r²SCAN run on F3InTa (#147) (remark: the magnetic order is undecided) finished: largest atomic moment = 0.05 μB, magnetisation = 0.02 T, size of the spin polarisation at Fermi level = 31 %
r²SCAN run on Cr3LaSn (#11) finished: largest atomic moment = 3.07 μB, magnetisation = 0.00 T, size of the spin polarisation at Fermi level = 0.00 %
r2SCAN+rVV10 run on Cr2Rb3Se4 (#15) (remark: the magnetic order is undecided) finished: largest atomic moment = 3.20 μB, magnetisation = 0.29 T, lead of parallel spins over the best other order = 2 meV per magnetic atom
r2SCAN+U run on Cu2MnO6Ti (#10) (remark: the magnetic order is undecided) finished: largest atomic moment = 2.66 μB, size of the spin polarisation at Fermi level = 16 %, lead of parallel spins over the best other order = -3 meV per magnetic atom
r2SCAN+rVV10 run on CoCuNiS4Sn (#82) (remark: the magnetic order is undecided) finished: largest atomic moment = 2.14 μB, magnetisation = 0.00 T
r²SCAN run on Cu4MgO3 (#11) finished: largest atomic moment = 0.57 μB, magnetisation = 0.00 T, size of the spin polarisation at Fermi level = 0.00 %, lead of parallel spins over the best other order = -110 meV per magnetic atom
r²SCAN run on O6PtSi2 (#139) (remark: the magnetic order is undecided) finished: largest atomic moment = 0.57 μB, magnetisation = 0.00 T, size of the spin polarisation at Fermi level = 0.00 %, lead of parallel spins over the best other order = -2 meV per magnetic atom
r²SCAN run on CsFeO4Si (#5) finished: largest atomic moment = 3.49 μB, magnetisation = 0.00 T, lead of parallel spins over the best other order = -430 meV per magnetic atom
r2SCAN+rVV10 run on CrInS5Zn2 (#8) finished: largest atomic moment = 2.82 μB, magnetisation = 0.00 T, lead of parallel spins over the best other order = -5 meV per magnetic atom
r2SCAN+U+rVV10 run on Cr5LiO24Si8 (#5) (remark: the magnetic order is undecided) finished: largest atomic moment = 2.50 μB, magnetisation = 0.43 T, lead of parallel spins over the best other order = 0.0 meV per magnetic atom
r2SCAN+U run on HfO3V (#148) finished: largest atomic moment = 2.22 μB, magnetisation = 0.00 T, lead of parallel spins over the best other order = -113 meV per magnetic atom
r2SCAN+U run on Ir2NiO5 (#36) finished: largest atomic moment = 1.64 μB, magnetisation = 0.00 T, size of the spin polarisation at Fermi level = 0.00 %, lead of parallel spins over the best other order = -59 meV per magnetic atom